DFT results

We ran r2SCAN on the (120) surface of Nd4SnBiON (space group Pmn21) (remark: on (120), N next to Nd, H to N and Nd) and found that its barrier to splitting adsorbed NH3 in r2SCAN is 0.70 eV and its transition-state energy for splitting NH3 in r2SCAN is -0.38 eV. We ran r2SCAN on ordered Sr0.25Ca0.75Zr4C3N2 (0001) (space group R-3m) (remark: on (0001), N next to Sr, H to N and Sr) and found that its barrier to splitting adsorbed NH3 in r2SCAN is 0.16 eV and its transition-state energy for splitting NH3 in r2SCAN is -0.77 eV. We ran r2SCAN on AsCo2GdN (112) (space group Cmcm) (remark: on the first side of (112), nearest to Gd and N) and found that its barrier to splitting adsorbed NH3 in r2SCAN is 0.92 eV, its energy of NH3's fragments side by side in r2SCAN is -0.26 eV and its transition-state energy for splitting NH3 in r2SCAN is -0.02 eV. When the (021) facet of sodium barium tin oxide Na2Ba9Sn3O4 (space group Cmmm) is calculated with r2SCAN (remark: on (021), N next to Ba, H to Ba and O), the barrier to splitting adsorbed NH3 in r2SCAN is 0.35 eV and the transition-state energy for splitting NH3 in r2SCAN is -0.41 eV. We ran r2SCAN on the (0001) surface of CaYHf8C3N7 (space group R3m) (remark: on the second side of (0001), N next to Ca, H to Ca and N) and found that its barrier to splitting adsorbed NH3 in r2SCAN is 0.39 eV and its transition-state energy for splitting NH3 in r2SCAN is -0.64 eV. When the (10-1) surface of Gd4GaTe3 (space group P2/c) is calculated with r2SCAN (remark: on (10−1), N next to Gd, H to Ga and Gd), the barrier to splitting adsorbed NH3 in r2SCAN is 0.96 eV, the transition-state energy for splitting NH3 in r2SCAN is -0.07 eV and the energy of NH3's fragments side by side in r2SCAN is -1.05 eV. We ran r2SCAN on the (0001) facet of thorium nickel boride Th3Ni13B2 (space group P6/mmm) (remark: on the ThNi2 side of (0001), N next to Th, H to Ni and Th) and found that its barrier to splitting adsorbed NH3 in r2SCAN is 0.79 eV, its transition-state energy for splitting NH3 in r2SCAN is -0.03 eV and its energy of NH3's fragments side by side in r2SCAN is -0.93 eV. We ran r2SCAN on Co18Cu2Fe10Ga13NbNi4 (001) (space group Pm) (remark: on the NbNi2Cu2Ga3 side of (001), N next to Nb, H to Nb and Ni) and found that its barrier to splitting adsorbed NH3 in r2SCAN is 0.89 eV and its transition-state energy for splitting NH3 in r2SCAN is -0.42 eV. When intermetallic YNi4In (10-10) (space group P6_3mc) is calculated with r2SCAN (remark: on (10−10), N next to Y, H to Ni and Y), the barrier to splitting adsorbed NH3 in r2SCAN is 0.70 eV and the transition-state energy for splitting NH3 in r2SCAN is -0.35 eV. When Ba2BiC (110) (space group I-42d) is calculated with r2SCAN (remark: on (110), N next to Ba, H to C), the barrier to splitting adsorbed NH3 in r2SCAN is 0.80 eV, the transition-state energy for splitting NH3 in r2SCAN is -0.07 eV and the energy of NH3's fragments side by side in r2SCAN is -0.48 eV. We ran r2SCAN on FLa4NSn2 (120) (space group Pmn2_1) (remark: on (120), N next to La, H to La and N) and found that its barrier to splitting adsorbed NH3 in r2SCAN is 0.63 eV and its transition-state energy for splitting NH3 in r2SCAN is -0.32 eV. We ran r2SCAN on the (0001) surface of Y2Mg2Si2Te (space group P63/mmc) (remark: on (0001), N next to Mg, H to Mg and Si) and found that its barrier to splitting adsorbed NH3 in r2SCAN is 1.22 eV, its barrier to splitting gaseous NH3 in r2SCAN is 0.32 eV and its transition-state energy for splitting NH3 in r2SCAN is 0.32 eV.